Computed values

[PBEsol on HSE06 geometries] hexagonal gallium mononitride, Re dopant on a Ga site, charge +2, spin 1, about C3v symmetry, nucleus: Ga with 4 N at 1.93 to 2.03 Å, 3.27 Å from the atom with the most spin, mean of 3 alike: ⁶⁹Ga quadrupole coupling constant = 25.9 MHz, atomic spin population (Voronoi partitioning) = 0.017 electrons